According to BEEF-vdW, Mn3Ga (Pmm2) (at 4 GPa) (remark: doubtful: it includes the strain energy of another functional's geometry) has an enthalpy with the P63/mmc phase taken as zero of 83.39 meV atom⁻¹.
According to RPA@r2SCAN, zinc-blende NbN (P = 1.5 GPa) has an enthalpy with the P63/mmc phase taken as zero of 384.5 meV atom⁻¹.